First-principles data

formula, symmetry, system, functional, result
ZrSiC2, P3m1, -, TPSS, harmonic mean of the directional hole effective masses 0.377 m₀
antifluorite Li2Se, Fm-3m, at 3 GPa, PBEsol, harmonic mean of the directional hole effective masses 0.536 m₀; GH 29.87 GPa; Hill Young's modulus EH 73.91 GPa; stiffness matrix element C11 81.48 GPa; stiffness matrix element C12 29.54 GPa